DFT results

1. non-crystalline HfSiO4, reaction Si-O + NH3 → Si-NH2 + H-O of one molecule with one Si-O bond, at one 1.59 Å bond picked for a low transition state, with the attacked Si bonded to 4 O, and the leaving O to 1 Si and 1 Hf at an angle of 117° to the bond: transition-state theory on r²SCAN+rVV10 (remark: not checked against measurements; a learned potential made the glass; other bonds change too; may be several orders of magnitude too high; the search is unsure in glasses with a metal; includes the molecule's move from another atom, where it may react more easily; the attacked bond doesn't fully break; no tunnelling or back reaction) common logarithm of the rate constant in s⁻¹ at T = 25 °C, given a molecule neighboring the bond -14.7
2. F migration toward the interior of CoSi2 at its Co/Si-terminated (110) facet, 1.2 F atoms/nm², from its most stable site on the surface to that up to 2.15 Å deep: rev-vdW-DF2 + harmonic transition-state theory (remark: not checked against measurements) rate constant at 200 °C expressed as log₁₀(k/s⁻¹) -32.7, rate constant at 300 °C expressed as log₁₀(k/s⁻¹) -24.8, rate constant at 400 °C expressed as log₁₀(k/s⁻¹) -19.3